Task: estimate the r²SCAN+U result for AgV₆O₁₅ (No. 2).
Answer: average Bader charge of Ag 0.89 e, average Bader charge of V 2.30 e and average Bader charge of O -0.98 e

Q: What does r²SCAN give for LaYAg₂As₄ (No. 99)?
A: The average Bader charge of La is 1.60 e, the average Bader charge of Y is 1.79 e, the average Bader charge of Ag is 0.02 e and the average Bader charge of As is -0.86 e.